Computed values

Crystal & System & Theory & Remark & Energy of the proposed path's top less that on the clean surface, both relative to the gas [eV] \\
\hline
the reaction AlH3(N(CH3)3)* → AlH3* + N(CH3)3* on Al-terminated θ-CuAl2(001) precovered with 1.1 dmap per nm² & 1.83 nm² cell, dmap: 1-dimethylamino-2-propoxide & RPBE//rev-vdW-DF2 & the surface itself rearranges; no saddle was found on the path; the clean surface's cell may differ in width & 0.13 \\
the reaction MoF6* → MoF5* + F* on Mo(110) precovered with 10.7 H per nm² & 1.12 nm² cell & r2SCAN+rVV10//rev-vdW-DF2 & the same calculation in rev-vdW-DF2 missed its lab check on clean surfaces' barriers; the barrier may be too low, as DFT didn't follow the whole path; no saddle was found on the path; it binds differently on the clean surface; the clean surface's value is doubtful & 0.08 \\